{"formula": "orthorhombic HfWSi", "sg": "Pnma, no. 62", "xc": "r2SCAN+rVV10", "ΔH_f [eV per atom]": -0.67}
{"formula": "Zn2STe", "sg": "I-42d", "xc": "PET-MAD-S 1.6 (machine-learned potential)", "ΔH_f [eV per atom]": -0.77}
{"formula": "tetragonal ScPtPdZn", "sg": "I-4m2, no. 119", "xc": "MACE-MPA-0 (machine-learned potential)", "ΔH_f [eV per atom]": -0.90}
{"formula": "InCrFBrCl", "sg": "Pmmm", "case": "3 + 3 superlattice", "xc": "DFT-r2SCAN", "ΔH_f [eV per atom]": -1.53}
{"formula": "monoclinic Na2RhSbSe4", "sg": "P2/m, no. 10", "case": "1 + 1 superlattice", "xc": "DFT-PBEsol", "ΔH_f [eV per atom]": -0.59}
{"formula": "orthorhombic WCrNi", "sg": "Imma, no. 74", "xc": "DFT-r2SCAN", "ΔH_f [eV per atom]": 0.17}
{"formula": "Hf2Ti2Te3Se3", "sg": "P-1", "case": "2 + 2 superlattice", "xc": "SevenNet-l3i5 (machine-learned potential)", "ΔH_f [eV per atom]": -1.00}
{"formula": "orthorhombic Ba2Au2In", "sg": "Immm, no. 71", "xc": "DFT-r2SCAN", "ΔH_f [eV per atom]": -0.73}
{"formula": "orthorhombic BaSrMgZnN", "sg": "Pmmm, no. 47", "case": "3 + 3 superlattice", "xc": "DFT-PBEsol", "ΔH_f [eV per atom]": -0.31}
{"formula": "orthorhombic La2Pd2Cu", "sg": "Cmmm, no. 65", "xc": "SOGGA", "remark": "doubtful: it includes the strain energy of another functional's geometry", "ΔH_f [eV per atom]": -0.48}
{"formula": "cubic MgNbCo2", "sg": "Fm-3m, no. 225", "xc": "MACE-MPA-0 (machine-learned potential)", "ΔH_f [eV per atom]": -0.07}
{"formula": "Ba4SeSTe2", "sg": "Pmm2", "xc": "LAK", "remark": "doubtful: it includes the strain energy of another functional's geometry", "ΔH_f [eV per atom]": -2.15}
{"formula": "orthorhombic BaPt2CuAgAu", "sg": "Pma2, no. 28", "case": "2 + 2 superlattice", "xc": "DFT-PBEsol", "ΔH_f [eV per atom]": -0.32}
{"formula": "tetragonal Zn2TeSe", "sg": "I-42d, no. 122", "xc": "PET-OMat-S (machine-learned potential)", "ΔH_f [eV per atom]": -0.58}
{"formula": "trigonal LuAgTe2", "sg": "P-3m1, no. 164", "xc": "DFT-HSE06", "ΔH_f [eV per atom]": -1.04}
{"formula": "monoclinic RbHTe", "sg": "P21/m, no. 11", "xc": "r2SCAN+D3(BJ)-ATM", "ΔH_f [eV per atom]": -0.65}
{"formula": "Nb3Ti2Mo2", "sg": "R-3m", "xc": "DFT (LDA)", "remark": "doubtful: it includes the strain energy of another functional's geometry", "ΔH_f [eV per atom]": -0.06}
{"formula": "trigonal U2CuAuSn2", "sg": "P-3m1, no. 164", "case": "2 + 2 superlattice", "xc": "DFT-PBEsol", "ΔH_f [eV per atom]": -0.08}
{"formula": "SiSSe", "sg": "C2/m", "xc": "PET-OMat-S+D3(BJ) (machine-learned potential)", "ΔH_f [eV per atom]": -0.56}
{"formula": "tetragonal Cu2PdAuSn2", "sg": "P4/nmm, no. 129", "case": "2 + 2 superlattice", "xc": "DFT-PBEsol", "ΔH_f [eV per atom]": -0.20}
{"formula": "tetrataenite (NiFe)", "xc": "DFT (LDA)", "ΔH_f [eV per atom]": -0.03}
{"formula": "VB", "sg": "Pnma", "xc": "LAK", "remark": "doubtful: it includes the strain energy of another functional's geometry", "ΔH_f [eV per atom]": -0.90, "expt.": "VB (Cmcm): formation enthalpy = -138.49 kJ/mol (298 K)"}
{"formula": "orthorhombic SrCaAg", "sg": "Cmcm, no. 63", "xc": "optPBE-vdW", "remark": "doubtful: it includes the strain energy of another functional's geometry", "ΔH_f [eV per atom]": -0.22}
{"formula": "Hf2Zr2C", "sg": "P4/mmm", "case": "1 + 1 superlattice", "xc": "BEEF-vdW", "ΔH_f [eV per atom]": -0.27}
{"formula": "orthorhombic AgNi", "sg": "Cmmm, no. 65", "xc": "DFT-r2SCAN", "remark": "doubtful: it includes the strain energy of another functional's geometry", "ΔH_f [eV per atom]": 0.21}
{"formula": "rhombohedral SnGeSeTe", "sg": "R3m, no. 160", "xc": "WC", "remark": "doubtful: it includes the strain energy of another functional's geometry", "ΔH_f [eV per atom]": -0.26}
{"formula": "monoclinic Sr4BiSbBr2", "sg": "P21/m, no. 11", "case": "2 + 2 superlattice", "xc": "PET-OMat-S (machine-learned potential)", "ΔH_f [eV per atom]": -1.44}
{"formula": "tetragonal CaLaTeSe", "sg": "P4/mmm, no. 123", "case": "3 + 3 superlattice", "xc": "DFT-PBEsol", "ΔH_f [eV per atom]": -1.77}
{"formula": "cubic HfFeZn4", "sg": "F-43m, no. 216", "xc": "AM05", "remark": "doubtful: it includes the strain energy of another functional's geometry", "ΔH_f [eV per atom]": -0.12}
{"formula": "triclinic LiCuSiS3", "sg": "P1, no. 1", "case": "2 + 2 superlattice", "xc": "DFT-r2SCAN", "remark": "doubtful: it includes the strain energy of another functional's geometry", "ΔH_f [eV per atom]": -0.88}
{"formula": "W4B3C3", "sg": "C2/m", "case": "2 + 2 superlattice", "xc": "DFT-HSE06", "ΔH_f [eV per atom]": 0.33}
{"formula": "hexagonal Fe3Ir", "sg": "P63/mmc, no. 194", "xc": "DFT (LDA)", "remark": "doubtful: it includes the strain energy of another functional's geometry", "ΔH_f [eV per atom]": -0.17}